Compound; Symmetry; Method; Nearest neighbours (Sc–Bi) [Å]; Nearest neighbours (Sc–Sc) [Å]
Sc5Bi2; #63; r²SCAN; 2.99; 3.05